DFT results

When an O atom (bonded to 2 In and 1 Ga; 3.24 Å from the defect) at an O vacancy (charge +2; the missing O was bonded to 1 In and 2 Ga; nearest metals Ga at 1.6 Å, Ga at 2.1 Å, In at 2.3 Å, In at 3.3 Å and Zn at 3.6 Å) in melt-quenched amorphous InGaZnO₄ (quench rate 270 K/ps) is calculated with r²SCAN (remark: not checked against measurements; a learned potential made the glass; includes a lasting rearrangement of the glass; without the cell's charged background, about 0.2 eV higher per unit of positive charge; with the core hole its sign may differ), the O 1s binding energy shift without final-state effects, relative to the O average in the defect-free film is 0.12 eV and the change in the atom's initial-state O 1s binding energy on introducing the defect is 0.29 eV.
We ran r²SCAN on an O atom (bonded to 2 In and 2 Zn; 3.30 Å from the defect) (the higher in shift of 2 such) at interstitial H (charge -1; as a hydroxyl; nearest metals In at 2.3 Å, In at 2.7 Å, Zn at 2.8 Å, In at 2.8 Å and Zn at 3.0 Å) in amorphous In-Zn-O with In:Zn = 1:1 (remark: not checked against measurements; a learned potential made the glass; it may ionize in a larger cell; metals trap two of the electrons, and in HSE06 such forms are almost never as stable as charge +1; includes a lasting rearrangement of the glass; without the cell's charged background, about 0.2 eV higher per unit of positive charge; with the core hole its sign may differ) and found that its O 1s binding energy shift without final-state effects, relative to the O average in the defect-free film is 0.17 eV and its change in the atom's initial-state O 1s binding energy on introducing the defect is 0.02 eV.
When an O atom (bonded to 1 Ga and 2 Zn; to 1 Ga and 3 Zn without the defect; 2.79 Å from the defect) at an O vacancy holding one H (charge -1; as H on metal; the missing O was bonded to 4 Zn; nearest metals Zn at 1.6 Å, Zn at 1.8 Å, Zn at 1.9 Å, Zn at 2.1 Å and Zn at 2.9 Å) in amorphous Ga-Zn-O with Ga:Zn = 1:2 is calculated with r²SCAN (remark: not checked against measurements; a learned potential made the glass; it may ionize in a larger cell; metals trap two of the electrons, and in HSE06 such forms are almost never as stable as charge +1; without the cell's charged background, about 0.2 eV higher per unit of positive charge; with the core hole its sign may differ), the O 1s binding energy shift without final-state effects, relative to the O average in the defect-free film is -0.46 eV and the change in the atom's initial-state O 1s binding energy on introducing the defect is -0.77 eV.
When an O atom (bonded to 2 Ga and 1 Zn; 2.59 Å from the defect) at an O vacancy holding one H (charge +1; as H on metal; the missing O was bonded to 3 Ga; nearest metals Ga at 1.7 Å, Ga at 2.0 Å, Ga at 2.2 Å, Ga at 3.5 Å and Ga at 3.5 Å) in amorphous indium gallium zinc oxide with an atomic ratio of In:Ga:Zn = 1:3:2 is calculated with r²SCAN (remark: not checked against measurements; a learned potential made the glass; without the cell's charged background, about 0.2 eV higher per unit of positive charge; with the core hole its sign may differ), the O 1s binding energy shift without final-state effects, relative to the O average in the defect-free film is 0.63 eV and the change in the atom's initial-state O 1s binding energy on introducing the defect is 0.28 eV.
We ran r²SCAN on an O atom (bonded to 2 In, 1 Ga and 1 Zn; 2.95 Å from the defect) at an O vacancy (charge 0; the missing O was bonded to 1 In and 3 Zn; nearest metals Zn at 1.5 Å, Zn at 1.7 Å, Zn at 1.8 Å, In at 2.3 Å and Zn at 3.3 Å) in amorphous indium gallium zinc oxide with an atomic ratio of In:Ga:Zn = 1:1:4 (remark: not checked against measurements; a learned potential made the glass; with the core hole its sign may differ) and found that its O 1s binding energy shift without final-state effects, relative to the O average in the defect-free film is 0.35 eV and its change in the atom's initial-state O 1s binding energy on introducing the defect is 0.13 eV.
We ran r²SCAN on an O atom (neighbours Zn at 1.84 Å (which has 4 O), Zn at 1.96 Å (4 O), Zn at 2.00 Å (5 O), In at 2.54 Å (5 O)) in amorphous In-Zn-O with In:Zn = 1:5 (sample 2, generated by quenching, no defect introduced) (remark: not checked against measurements; a learned potential made the glass) and found that its O 1s binding energy shift without final-state effects, relative to the O average in the defect-free film is -0.28 eV.
When an O atom (bonded to 2 In and 1 Zn; 3.91 Å from the defect) at interstitial H (charge -1; as H on metal; nearest metals In at 2.0 Å, In at 2.0 Å, Zn at 2.4 Å, Zn at 2.8 Å and In at 3.6 Å) in amorphous indium gallium zinc oxide with an atomic ratio of In:Ga:Zn = 5:1:3 is calculated with r²SCAN (remark: not checked against measurements; a learned potential made the glass; usually not the lowest form at this charge; without the cell's charged background, about 0.2 eV higher per unit of positive charge; with the core hole its sign may differ), the O 1s binding energy shift without final-state effects, relative to the O average in the defect-free film is -0.34 eV and the change in the atom's initial-state O 1s binding energy on introducing the defect is 0.04 eV.
We ran r²SCAN on an O atom (bonded to 3 In and 1 Zn; 3.80 Å from the defect) at interstitial H (charge +1; as a hydroxyl; nearest metals In at 2.4 Å, In at 2.6 Å, In at 2.8 Å, In at 2.9 Å and In at 3.4 Å) in amorphous indium gallium zinc oxide with an atomic ratio of In:Ga:Zn = 3:1:2 (remark: not checked against measurements; a learned potential made the glass; without the cell's charged background, about 0.2 eV higher per unit of positive charge; with the core hole its sign may differ) and found that its O 1s binding energy shift without final-state effects, relative to the O average in the defect-free film is 0.02 eV and its change in the atom's initial-state O 1s binding energy on introducing the defect is -0.10 eV.
When an O atom (bonded to 3 In and 1 Zn; 2.82 Å from the defect) at interstitial H (charge -1; as a hydroxyl; nearest metals Zn at 2.3 Å, Ga at 2.4 Å, In at 2.6 Å, In at 2.6 Å and In at 2.9 Å) in amorphous indium gallium zinc oxide with an atomic ratio of In:Ga:Zn = 10:1:1 is calculated with r²SCAN (remark: not checked against measurements; a learned potential made the glass; it may ionize in a larger cell; metals trap two of the electrons, and in HSE06 such forms are almost never as stable as charge +1; includes a lasting rearrangement of the glass; without the cell's charged background, about 0.2 eV higher per unit of positive charge; with the core hole its sign may differ), the O 1s binding energy shift without final-state effects, relative to the O average in the defect-free film is -0.41 eV and the change in the atom's initial-state O 1s binding energy on introducing the defect is 0.16 eV.
When an O atom (bonded to 3 In and 1 Zn; 2.66 Å from the defect) at interstitial H (charge -1; as H on metal; nearest metals In at 1.9 Å, In at 1.9 Å, In at 2.9 Å, Zn at 3.3 Å and Ga at 3.4 Å) in amorphous In-Ga-Zn oxide (In:Ga:Zn = 2:1:1) is calculated with r²SCAN (remark: not checked against measurements; a learned potential made the glass; usually not the lowest form at this charge; without the cell's charged background, about 0.2 eV higher per unit of positive charge; with the core hole its sign may differ), the O 1s binding energy shift without final-state effects, relative to the O average in the defect-free film is 0.26 eV and the change in the atom's initial-state O 1s binding energy on introducing the defect is -0.26 eV.
We ran r²SCAN on an O atom (bonded to 4 Zn; 2.50 Å from the defect) at an O vacancy holding one H (charge -1; as H on metal; the missing O was bonded to 4 Zn; nearest metals Zn at 1.7 Å, Zn at 2.1 Å, Zn at 2.2 Å, Zn at 2.7 Å and Ga at 3.1 Å) in amorphous Ga-Zn oxide (Ga:Zn = 1:5) (remark: not checked against measurements; a learned potential made the glass; it may ionize in a larger cell; metals trap two of the electrons, and in HSE06 such forms are almost never as stable as charge +1; without the cell's charged background, about 0.2 eV higher per unit of positive charge; with the core hole its sign may differ) and found that its O 1s binding energy shift without final-state effects, relative to the O average in the defect-free film is 0.04 eV and its change in the atom's initial-state O 1s binding energy on introducing the defect is -0.04 eV.
When an O atom (bonded to 3 In; 1.88 Å from the defect) at interstitial H (charge +1; as a hydroxyl; nearest metals In at 2.6 Å, In at 2.7 Å, In at 2.9 Å, In at 3.0 Å and In at 3.2 Å) in amorphous In-Zn oxide (In:Zn = 5:1) is calculated with r²SCAN (remark: not checked against measurements; a learned potential made the glass; without the cell's charged background, about 0.2 eV higher per unit of positive charge; with the core hole its sign may differ), the O 1s binding energy shift without final-state effects, relative to the O average in the defect-free film is -0.08 eV and the change in the atom's initial-state O 1s binding energy on introducing the defect is 0.27 eV.
When an O atom (bonded to 1 In and 2 Ga; to 2 In and 2 Ga without the defect; 1.86 Å from the defect) at interstitial H (charge +1; as a hydroxyl; nearest metals Zn at 2.4 Å, Ga at 2.5 Å, In at 2.6 Å, In at 2.9 Å and Ga at 3.0 Å) in amorphous indium gallium zinc oxide with an atomic ratio of In:Ga:Zn = 3:2:1 is calculated with r²SCAN (remark: not checked against measurements; a learned potential made the glass; without the cell's charged background, about 0.2 eV higher per unit of positive charge; with the core hole its sign may differ), the O 1s binding energy shift without final-state effects, relative to the O average in the defect-free film is 0.67 eV and the change in the atom's initial-state O 1s binding energy on introducing the defect is 0.24 eV.
When an O atom (bonded to 3 In and 1 Ga; 4.00 Å from the defect) at an O vacancy holding two H (charge +2; as one H on metal and a hydroxyl; the missing O was bonded to 3 In and 1 Zn; nearest metals In at 2.0 Å, Zn at 2.1 Å, In at 2.3 Å, In at 2.7 Å and Ga at 3.1 Å) in amorphous In-Ga-Zn oxide (In:Ga:Zn = 4:2:3) is calculated with r²SCAN (remark: not checked against measurements; a learned potential made the glass; without the cell's charged background, about 0.2 eV higher per unit of positive charge; with the core hole its sign may differ), the O 1s binding energy shift without final-state effects, relative to the O average in the defect-free film is 0.34 eV and the change in the atom's initial-state O 1s binding energy on introducing the defect is 0.49 eV.
When interstitial H (charge -1) in amorphous In-Zn-O with In:Zn = 2:1 is calculated with r²SCAN (remark: not checked against measurements; a learned potential made the glass; without the cell's charged background, about 0.2 eV higher per unit of positive charge; with the core hole its sign may differ; some sites aren't minima in HSE06; most sites probably have a lower form), the initial-state O 1s BE shift (avg. over O within 4 Å of the defect vs. same atoms without it, avg. of 8 sites) is -0.05 eV, the initial-state O 1s binding energy shift (averaged over O atoms within 4 Å of the defect, relative to the same atoms in the defect-free structure, minimum of 8 sites) is -0.19 eV and the initial-state ΔEB(O 1s) (mean for the defect's O neighbors within 4 Å, referenced to the same atoms in the defect-free cell, highest of 8 sites) is 0.02 eV.
We ran r²SCAN on an O atom (bonded to 2 Ga and 1 Zn; 3.12 Å from the defect) at an O vacancy (charge +2; the missing O was bonded to 3 Ga; nearest metals Ga at 2.0 Å, Ga at 2.1 Å, Ga at 2.2 Å, Zn at 2.7 Å and Zn at 3.1 Å) in amorphous indium gallium zinc oxide with an atomic ratio of In:Ga:Zn = 1:2:1 (remark: not checked against measurements; a learned potential made the glass; without the cell's charged background, about 0.2 eV higher per unit of positive charge; with the core hole its sign may differ) and found that its O 1s binding energy shift without final-state effects, relative to the O average in the defect-free film is -0.36 eV and its change in the atom's initial-state O 1s binding energy on introducing the defect is -0.14 eV.
We ran r²SCAN on an O atom (bonded to 3 Ga; 3.16 Å from the defect) at an O vacancy holding two H (charge 0; as two H on metals; the missing O was bonded to 1 In and 2 Ga; nearest metals Ga at 2.1 Å, Ga at 2.4 Å, In at 2.5 Å, Ga at 2.9 Å and Ga at 3.3 Å) in amorphous In-Ga-Zn oxide (In:Ga:Zn = 1:4:1) (remark: not checked against measurements; a learned potential made the glass; with the core hole its sign may differ) and found that its O 1s binding energy shift without final-state effects, relative to the O average in the defect-free film is -0.30 eV and its change in the atom's initial-state O 1s binding energy on introducing the defect is 0.05 eV.
We ran r²SCAN on an O atom (bonded to 3 Ga; 2.87 Å from the defect) at an O vacancy (charge +2; the missing O was bonded to 1 In, 2 Ga and 1 Zn; nearest metals Ga at 1.9 Å, Ga at 2.2 Å, Zn at 2.3 Å, In at 2.7 Å and Ga at 3.0 Å) in amorphous indium gallium zinc oxide with an atomic ratio of In:Ga:Zn = 2:3:1 (remark: not checked against measurements; a learned potential made the glass; without the cell's charged background, about 0.2 eV higher per unit of positive charge; with the core hole its sign may differ) and found that its O 1s binding energy shift without final-state effects, relative to the O average in the defect-free film is 0.26 eV and its change in the atom's initial-state O 1s binding energy on introducing the defect is -0.23 eV.
When an O atom (bonded to 1 In and 3 Zn; 2.91 Å from the defect) at an O vacancy holding one H (charge -1; as H on metal; the missing O was bonded to 3 In and 1 Zn; nearest metals In at 1.7 Å, Zn at 2.0 Å, Zn at 2.2 Å, Zn at 2.7 Å and Zn at 3.0 Å) in amorphous In-Zn-O with In:Zn = 1:3 is calculated with r²SCAN (remark: not checked against measurements; a learned potential made the glass; it may ionize in a larger cell; metals trap two of the electrons, and in HSE06 such forms are almost never as stable as charge +1; without the cell's charged background, about 0.2 eV higher per unit of positive charge; with the core hole its sign may differ), the O 1s binding energy shift without final-state effects, relative to the O average in the defect-free film is -0.51 eV and the change in the atom's initial-state O 1s binding energy on introducing the defect is -0.15 eV.
We ran r²SCAN on an O atom (bonded to 1 In and 2 Ga; 3.23 Å from the defect) at an O vacancy holding one H (charge -1; as H on metal; the missing O was bonded to 3 Ga; nearest metals Ga at 2.1 Å, Ga at 2.2 Å, Ga at 2.3 Å, Ga at 3.1 Å and Ga at 3.7 Å) in amorphous In-Ga-O with In:Ga = 1:5 (remark: not checked against measurements; a learned potential made the glass; metals trap two of the electrons, and in HSE06 such forms are almost never as stable as charge +1; includes a lasting rearrangement of the glass; without the cell's charged background, about 0.2 eV higher per unit of positive charge; with the core hole its sign may differ) and found that its O 1s binding energy shift without final-state effects, relative to the O average in the defect-free film is 0.31 eV and its change in the atom's initial-state O 1s binding energy on introducing the defect is -0.05 eV.
We ran r²SCAN on an O atom (bonded to 3 Ga; 2.50 Å from the defect) at an O vacancy holding one H (charge +1; as H on metal; the missing O was bonded to 3 Ga; nearest metals Ga at 1.7 Å, Ga at 1.8 Å, Ga at 2.4 Å, Ga at 3.0 Å and Ga at 3.1 Å) in Ga₂O₃ in the amorphous phase (remark: not checked against measurements; a learned potential made the glass; includes a lasting rearrangement of the glass; without the cell's charged background, about 0.2 eV higher per unit of positive charge; with the core hole its sign may differ) and found that its O 1s binding energy shift without final-state effects, relative to the O average in the defect-free film is -0.28 eV and its change in the atom's initial-state O 1s binding energy on introducing the defect is 0.32 eV.
We ran r²SCAN on an O atom (bonded to 1 In, 1 Ga and 2 Zn; 2.92 Å from the defect) at an O vacancy (charge +2; the missing O was bonded to 1 Ga and 2 Zn; nearest metals Zn at 1.9 Å, Zn at 2.1 Å, Ga at 2.6 Å, Ga at 3.1 Å and Zn at 3.2 Å) in amorphous indium gallium zinc oxide with an atomic ratio of In:Ga:Zn = 1:1:2 (remark: not checked against measurements; a learned potential made the glass; without the cell's charged background, about 0.2 eV higher per unit of positive charge; with the core hole its sign may differ) and found that its O 1s binding energy shift without final-state effects, relative to the O average in the defect-free film is 0.09 eV and its change in the atom's initial-state O 1s binding energy on introducing the defect is 0.13 eV.
When an O atom (bonded to 2 In and 1 Zn; 2.85 Å from the defect) at an O vacancy holding one H (charge -1; as H on metal; the missing O was bonded to 1 In, 1 Ga and 1 Zn; nearest metals Ga at 1.6 Å, In at 2.2 Å, Zn at 2.9 Å, In at 3.3 Å and In at 3.5 Å) in amorphous In-Ga-Zn oxide (In:Ga:Zn = 5:1:6) is calculated with r²SCAN (remark: not checked against measurements; a learned potential made the glass; it may ionize in a larger cell; metals trap two of the electrons, and in HSE06 such forms are almost never as stable as charge +1; without the cell's charged background, about 0.2 eV higher per unit of positive charge; with the core hole its sign may differ), the O 1s binding energy shift without final-state effects, relative to the O average in the defect-free film is -0.27 eV and the change in the atom's initial-state O 1s binding energy on introducing the defect is 0.09 eV.
We ran r²SCAN on an O atom (bonded to 1 In and 3 Zn; 3.05 Å from the defect) at interstitial H (charge -1; as H on metal; nearest metals Zn at 1.6 Å, Zn at 1.8 Å, Zn at 2.3 Å, Zn at 3.1 Å and In at 3.3 Å) in amorphous In-Zn-O with In:Zn = 1:2 (remark: not checked against measurements; a learned potential made the glass; usually not the lowest form at this charge; includes a lasting rearrangement of the glass; without the cell's charged background, about 0.2 eV higher per unit of positive charge; with the core hole its sign may differ) and found that its O 1s binding energy shift without final-state effects, relative to the O average in the defect-free film is -0.07 eV and its change in the atom's initial-state O 1s binding energy on introducing the defect is -0.08 eV.